Computed values

added nitrogen atom in amorphous TaC, one model cell, minimum-energy site, neighbouring Ta atoms at 2.08, 2.15, 2.16, 2.26 and 2.39 Å; r²SCAN (remark: a learned potential made the glass); vibrational frequency of N in the fixed host (lowest of three modes) 378 cm⁻¹; vibrational frequency of N in the fixed host (middle of three modes) 498 cm⁻¹; vibrational frequency of N in the fixed host (highest of three modes) 607 cm⁻¹